crystal; symmetry; system; method; result
rhombohedral PbCd₄SSe₄; R3m, rhombohedral; -; MACE-MPA-0 (machine-learned potential); cell volume per atom 24.2 A^3/atom
tetragonal SrCuSBr; P4/nmm, tetragonal; -; CAM-B3LYP; calculated minimum direct band gap 4.916 eV
MoNi2Ag; P4/mmm; -; rMS-RPBEl; "density of electronic states g(E) within roughly 0.2 eV on either side of the Fermi level 0.687 states/eV per atom; ⟨vF⟩ 4.349 10⁵ m/s"
rhombohedral CdZn₃Se₃Te; R3m, rhombohedral; -; PET-OMAD-S (machine-learned potential); cell volume per atom 25.1 A^3/atom
Cs2Au2SeS5; C2; -; OFR2; cell volume per atom 28.6 A^3/atom
orthorhombic GeAsSe; Pnna, orthorhombic; +1.5% [100] uniaxial strain; PET-MAD-S 1.6+D3(BJ) (machine-learned potential); "elastic strain energy 0.873 meV/atom; uniaxial stress (tension positive) 0.744 GPa"
rhombohedral CBrAs; R3m, rhombohedral; -1.5% equibiaxial strain in (0001), other strain components zero; HSE06+D3; calculated electronic band gap 3.94 eV
CsPCl6; F-43m; -; RS-DDH; calculated minimum direct band gap 5.505 eV